Computed values

TiHfC (P4/nmm) by PET-MAD-S 1.6 (machine-learned potential) => C44 129.6 GPa, Poisson's ratio from the Hill-averaged bulk and shear moduli 0.230, vL (polycrystal) 5.759 km/s, transverse wave speed cT in a polycrystalline solid 3.409 km/s, θD from the mean sound velocity 478.7 K
GaCuLa (P63/mmc) by PET-OMAD-S (machine-learned potential) => bulk elastic modulus 64 GPa
WCuO3F2 (P21/m), 4 GPa by PET-OMat-S (machine-learned potential) => atomic volume 12.8 Å³/atom
CdSr2BaTe4 (P2/m) by WC => atomic volume 35.2 Å³/atom